Computed values

[LAK on r2SCAN geometries] amorphous multicomponent oxide with In, Ga and Zn cations in a mole ratio of 3:1:1, Zn atom (neighbours O at 1.94, 1.98 and 2.08 Å; H at 1.61 Å; nearest metal Ga at 2.87 Å; 1.61 Å from the defect) at an O vacancy with one H 2.7 Å away (charge -1; as H on metal; the missing O was bonded to 2 In and 1 Ga; the metals nearest to the vacant site are In at 1.5 Å, Ga at 1.7 Å, In at 2.9 Å, Zn at 3.2 Å and In at 3.3 Å) (remark: such values missed their lab check; a learned potential made the glass; metals trap two of the electrons, and in HSE06 such forms are almost never as stable as charge +1; includes a lasting rearrangement of the glass; the sign means little, as η is near 1): quadrupole coupling C_Q of ⁶⁷Zn = -17.0 MHz, field-gradient asymmetry η = 0.91
[RPBE] P substituting for Al at the coincidence interface of Al3Sc(111) with Si-terminated 3C-SiC(111), one solute atom per 1.16 nm², matched at 4:13 surface cells, rotated by 13.9°, SiC strained by 4.1% and 4.1% (remark: not checked against measurements; an idealized interface, with no sites tried inside the SiC): segregation energy from a substitutional site in bulk Al3Sc (negative if bound) (most stable site) = -0.96 eV
[binary-encounter-Bethe (BEB) theory on Hartree-Fock orbitals with an ωB97M-V threshold] gaseous ZnH(SH), name: hydrido(sulfanyl)zinc (remark: this method missed its lab check): peak total electron-impact ionization cross section = 7.34 Å²
[r2SCAN+rVV10] bare InP(110), etch step *In + *PH2 + HF(g) → *In-F + PH3(g) (HF turning PH2 into PH3; once the site has reacted with 2 HF), 1.47 nm² cell (remark: the saddle covers only a later part of the step): zero-point correction to the activation barrier (from the adsorbed state) = -0.06 eV, zero-point correction to the transition-state energy (relative to the separated reactants) = 0.03 eV
[r2SCAN ΔSCF on r2SCAN+rVV10 geometries] pristine Co(0001), Co atom (in C11H10Co2O5; bonded to 5 C, and to 2 Co of the surface) of the adsorbed product of the step CCTBA → CO* + C11H10Co2O5* (CCTBA dissociates at its Co-C bond), adsorbed at an areal density of 1.19/nm² (remark: not checked against measurements; the product may have lower forms; less sure for a transition metal in a compound): core-level Co 2p3/2 binding-energy shift (relative to Co bonded to 5 C and Co in gaseous CCTBA, after adding the adsorbate-free surface's work function) = -2.77 eV, initial-state part of the Co 2p3/2 shift (relative to Co bonded to 5 C and Co in gaseous CCTBA, after adding the adsorbate-free surface's work function) = -0.41 eV, final-state (screening) part of the Co 2p3/2 shift (relative to Co bonded to 5 C and Co in gaseous CCTBA, after adding the adsorbate-free surface's work function) = -2.36 eV
[r2SCAN ΔSCF on r2SCAN+rVV10 geometries] hydroxylated (0001) slab of wurtzite ZnO (bridging OH: 5.6 nm⁻²), surface O atom (bonded to H and Zn, and to Sn of the adsorbate; donating an H bond to O; 0.6 Å above the adsorbate-free surface's top heavy atom) beside the adsorbed product of the step O-H* + Sn(tBu)(NMe2)3 → O-Sn(tBu)(NMe2)2* + HNMe2, adsorbed at an areal density of 0.92/nm² (remark: its lab check passed, but had no case like this; the slab has an unscreened polarization field; the product may have lower forms): final-state (screening) part of the O 1s shift (relative to the substrate's own line) = 0.84 eV
[DFT-r2SCAN] an extra Sb atom in amorphous AlN, charge +3, mean over cells' lowest sites (remark: this method missed its lab check; a learned potential made the glass): distance from Sb to its nearest atom = 2.00 Å
[LAK on r2SCAN geometries] non-crystalline Ga-Zn oxide of metal composition Ga:Zn = 1:5, O atom (bonded to 4 Zn; 2.91 Å from the defect) at an O vacancy (charge 0; the missing O was bonded to 1 Ga and 3 Zn; nearest metals Zn at 1.4 Å, Zn at 1.8 Å, Zn at 1.9 Å, Ga at 3.0 Å and Zn at 3.4 Å) (remark: such values missed their lab check; a learned potential made the glass; includes a lasting rearrangement of the glass): quadrupole coupling C_Q of ¹⁷O = 0.72 MHz
[PW6B95-D3(BJ)//ωB97X-D3(BJ)] gas-phase protolysis Ta(N(CH3)2)5 + CH3CH(CH3)OH → Ta(CH3CH(CH3)O)(N(CH3)2)4 + HN(CH3)2 (remark: the same calculation in ωB97M-V missed its lab check on transition metals' reaction enthalpies): reaction enthalpy at 298 K = -63.9 kJ/mol
[transition-state theory on r2SCAN+rVV10 with RPBE's prefactor] lone Au atom adsorbed on Ni(111) with both in-plane lattice constants expanded by 1.5% (remark: not checked against measurements; only a scale, as the barrier is under 3 kT): rate per path of hopping in the easiest direction (250 °C) = 8.7e+10 s⁻¹, rate per path of hopping in the easiest direction (400 °C) = 1.5e+11 s⁻¹
[rev-vdW-DF2] substitutional Pd at the Si site 1.4 Å below the Si-terminated (011) surface of MnP-type RhSi, axis convention b < a < c, Pd relaxes away from the substitutional site: height of Pd above the clean surface's top atoms = 0.70 Å, displacement of Pd from the lattice site = 2.08 Å, distance from Pd to the nearest Si = 2.30 Å, distance from Pd to the nearest Rh = 2.62 Å, Bader charge of Pd = -0.36 e, largest displacement of a host atom = 0.18 Å
[DFT-r2SCAN] non-crystalline In-Zn oxide of metal composition In:Zn = 5:1, O atom (bonded to 3 In and 1 Zn; 3.42 Å from the defect) at an O vacancy (charge +2; the missing O was bonded to 1 In and 2 Zn; nearest metals Zn at 2.0 Å, Zn at 2.1 Å, In at 2.3 Å, Zn at 3.2 Å and In at 3.6 Å) (remark: not checked against measurements; a learned potential made the glass; without the cell's charged background, about 0.2 eV higher per unit of positive charge; with the core hole its sign may differ): initial-state O 1s binding-energy shift (relative to its element's mean in the defect-free film) = 0.17 eV, initial-state O 1s binding-energy shift (relative to the same atom without the defect) = 0.15 eV